Simulation summary

When ScBrI2 (space group C2/m) is calculated with HSE06+D3, the minimum first-shell distance around Sc is 2.655 Å and the longest Sc bond length in the first coordination shell is 2.883 Å.